DFT results

We ran LDA (VWN) on an Ir2Ni(010) slab [Immm] (12.9-Å-thick slab) (remark: doubtful: it includes the strain energy of another functional's geometry) and found that its E_surf is 3.3 J/m2. When the (100) surface of Pd4Ge [Cmmm] (6.0 Å film) is calculated with DFT-r2SCAN, the average distance from each atom to its closest neighbor is 2.462 Å, the film thickness (nucleus to nucleus) is 4.059 Å and the minimum atomic pair distance r_min is 2.449 Å.